DFT results

r2SCAN+rVV10 run on bare Ge(100), with buckled dimers (p(2×2)), C atom (in C2H5Zn; bonded to 3 H and C) of reacted ZnEt2 (split into C2H5Zn (on Ge) and C2H5 (on Ge)), coverage 0.78 per nm² (remark: other products may be lower) finished: minimum C–H bond length = 1.09 Å, longest C-H bond distance = 1.10 Å, length of the C–C bond = 1.53 Å, z − z(top heavy atom of the adsorbate-free surface) = 2.3 Å
r2SCAN-D4//PBE0-D3(BJ) run on gas-phase reaction SiI3OCH(CH2N(CH3)2)(CH3) → SiI3OC(CH2)(CH3) + HN(CH3)2 (remark: not checked against measurements) finished: ΔH_rxn at 298 K = 73.5 kJ mol⁻¹
PBE0-D3(BJ)//ωB97X-D3(BJ) run on gas-phase dissociative ionization e⁻ + Zr(NMe2)3 → Zr(NMe2)2 + NMe2⁺ + 2 e⁻ (remark: not checked against measurements; a ground state's spin is unsure; the ion is taken intact, though it has a lower isomer) finished: thermodynamic energy threshold E_thr at 0 K = 12.48 eV
DFT (LDA) run on Y-doped polar orthorhombic (Pca2_1) ZrO2 with Y on 6.25% of cation sites, compensating vacancies on 1.56% and uncompensated vacancies on 1.56% of the O sites, fully relaxed, single Zr30Y2O62 SQS (remark: not checked against measurements) finished: mean static relative permittivity at constant strain = 26.1, average ion-clamped dielectric constant ε_∞ = 5.67, ε_a at fixed strain (static, long axis) = 21.4, static relative permittivity ε_r along the b axis at constant strain = 26.8, ε_33^S (static, polar axis c) = 30.1
DFT-r2SCAN run on Mn diffusion along the Σ3 (111)[1-10] symmetric tilt grain boundary in fcc Cu (remark: this method missed its lab check) finished: activation energy Q for diffusion parallel to [1-10], incl. any defect formation = 1.85 eV, activation energy Q for diffusion parallel to [11-2], incl. any defect formation = 1.85 eV, minimum activation energy over directions, referenced to bulk diffusion = -0.03 eV, activation energy in the easiest direction minus the bulk value, plus the segregation energy = -0.02 eV
rev-vdW-DF2//r2SCAN+rVV10 run on amorphous HfO2 with 6.7 OH/nm² after adsorption of 0.8 HF/nm², removal of one surface atom as H2O(g), A = 1.20 nm² per surface cell (remark: not checked against measurements; a rebuilt layer, which a real surface needn't reach; an upper bound; one patch of a glass that a learned potential made) finished: removal energy at the easiest site found, with any ligands taken from the surface = 0.81 eV
r2SCAN ΔSCF run on low-density a-InGaZnO4 model with ρ = 5.53 g·cm⁻³, hydroxyl's O at interstitial H (charge +1) (remark: a learned potential made the glass; some sites aren't minima in HSE06; some sites include a lasting rearrangement of the glass) finished: 1σ of the O 1s CLS (N = 32 sites) = 0.44 eV
r2SCAN+rVV10 with PBEsol's Born charges and ε∞ run on perovskite cell of 8 SrTiO3 units with co-substitution of 1 Sr by La and 1 Ti by Ga, single SQS realization, relaxed to zero stress then held at constant strain, P1 symmetry, a ≤ b ≤ c in the pseudocubic frame, monodomain state at 0 K (remark: this method missed its lab check; a very soft mode makes the permittivity uncertain along one axis; functionals disagree on how polar it is; the cell is polar, so this may be a frozen ferroelectric's response; its symmetry isn't settled; omits the quantum motion that keeps real SrTiO3 non-polar) finished: isotropic average of the static dielectric tensor = 343, static relative permittivity along the a axis = 294, b-axis static dielectric constant = 362, static dielectric constant along c = 373